crystal	symmetry	case	functional	remark	DOS within ~0.4 eV of E_F [states/eV per atom]
calcium iridium zinc phosphide (Ca2Ir4ZnP3)	P-4m2	-	HSE06 hybrid DFT	-	0.306
Y-Zn-Ga compound Y3ZnGa2	P-3m1	neutral yttrium vacancy defect (next to 7 Ga and 1 Zn), 36-atom host supercell	GGA-PBEsol	-	0.628
InAl5N3P3	P3m1	neutral P vacancy (next to 1 Al and 3 In), 48-atom cell	DFT-LDA	-	0.095
platinum sulfide (Pt2S3)	R-3m	-	HSE06+D3(BJ)	-	0.166
Hf-Zr-Ni-Bi compound Hf3Zr3NiBi2	P31m	-	r2SCAN meta-GGA	-	0.668
TiMo2SiC4	P3m1	neutral carbon vacancy defect (next to 1 Mo and 3 Ti), 32-atom host supercell	r2SCAN meta-GGA	doubtful: the cell, or its vacuum, may be too small for this result	0.265
Ta-Ir compound TaIr	Pmma	-	DFT-LDA	-	0.760
yttrium hafnium nitride (Y4HfN5)	I4/m	-	GGA-PBEsol	-	0.138
φ-AgIn2	I4/mcm	Hf substituting for In, 1 in 16	r2SCAN+D3(BJ)-ATM+SOC	-	0.405
Ca-In-Sn compound Ca2In8Sn	Cmmm	scandium at the calcium position, substitution level 1/6	DFT-LDA	-	0.509
lanthanum hafnium germanide (LaHfGe3)	P6_3/mmc	-	r2SCAN meta-GGA	-	0.231
C15 TaCr2	-	ruthenium at the chromium position, substitution level 1/16	r2SCAN-L	-	1.119